At the r2SCAN level, an Y2IrNi(0 1 0) slab [#38] (t_film = 11.6 Å) shows a mean distance to the nearest neighbour of 2.650 Å, a distance between the film's outermost nuclei of 9.738 Å and a shortest distance between two atoms of 2.395 Å. At the MACE-MPA-0 (machine-learned potential) level, the (110) surface of ScPtGaAl [Cmc21] (11.5 Å film) shows a surface energy of 1.66 J/m².